Computed values

Crystal, Symmetry, System, expt., Theory, Remark, Result
TiCl4, P2_1/c, -, -, revPBE, it relaxed far from the starting structure, calculated band gap 3.56 eV
Ba8Sn4S15, Pca2_1, at the r2SCAN+rVV10 geometry, band gap = 2.31 eV (orthorhombic), HSE06, -, calculated smallest direct gap 2.86 eV